First-principles data

[PBEsol] TiVO4 (Pmma), (110) surface, 7.9 Å film: magnetic moment = 0.16 μB/atom
[PBEsol+D3] monoclinic Ca2LaSbO6 (P21/c, no. 14), (001)-oriented surface, thickness t = 16.5 Å (remark: doubtful: the cells may differ in a second way, such as a distortion that only some of them made, so their differences needn't come from the stated change): computed band gap = 3.23 eV
[vdW-DF2] Sc5SiS5 (C2/m): density of states within about 0.4 eV of the Fermi level = 0.240 states/eV per atom
[HSE06] In2Ga2AlN5 (C2): computed smallest direct gap = 2.158 eV